crystal	case	method	r_W–Al (extra reactant–reactant bond) [Å]	Mayer bond order for the additional inter-reactant W-Al bond	Hirshfeld partial charge summed over the first reactant's atoms [e]	sum of atomic spin populations over the first reactant
intermediate complex in the ligand exchange WBr₅ + AlH(CH₃)₂ → WHBr₄ + Al(CH₃)₂Br in the gas phase	doublet, with both the old and the new bonds, off the path	ωB97X-V	3.26	0.13	-0.03	1.00